## NbV2Pt8 [C2/m]
r²SCAN results
abs(m_spin) on V (SOC): 1.18 Bohr magnetons

## rhombohedral Sr2AlRuO6 [R-3m, #166]
r²SCAN results
linear pressure coefficient of E_g: -11.7 meV/GPa
calculated band-gap deformation potential dE_g/d ln V: 1.68 eV
calculated volume deformation potential of the minimum direct band gap: 1.29 eV
volume dependence of the magnetic moment, ∂ln m/∂ln V: 0.19
bulk modulus B: 144 GPa

## monoclinic Y2MnPdO6 [P21/c, #14]
r²SCAN+U results
C11: 269 GPa
C12: 161 GPa
C13: 119 GPa
C22: 321 GPa
C23: 142 GPa
C33: 267 GPa

## NaSbPo2 [C2/c]
r²SCAN+rVV10 results
Fermi-level DOS projected onto Sb 5s orbitals (per eV per Sb atom): 0.007
Fermi-level DOS projected onto Sb 5p orbitals (per eV per Sb atom): 0.013
Fermi-level DOS projected onto Po 6p orbitals (per eV per Po atom): 0.019

## rhombohedral Sc4CoPd2Ag [R-3m, #166]
r²SCAN results
worst-axis ρ_0λ: 37.2 ×10⁻¹⁶ Ω m²

## tetragonal Ca2HfRh4As3 [P-4m2, #115]
r²SCAN results
As 4p orbital occupancy per atom: 3.8
E_F-referenced center of mass of the occupied As 4p partial DOS: -4.37 eV

## orthorhombic In2HfF11 [Ibam, #72]
r²SCAN results
In 5s orbital occupancy per atom: 0.4
occupied In 5s band center relative to the valence band maximum: -4.86 eV
In 5p orbital occupancy per atom: 0.5
occupied In 5p band center relative to the valence band maximum: -3.04 eV
Hf 5d orbital occupancy per atom: 1.4
occupied Hf 5d band center relative to the valence band maximum: -2.94 eV

## orthorhombic PtU2S4 [Fdd2, #43]
r²SCAN results
magnetic moment: 0.57 Bohr magnetons per atom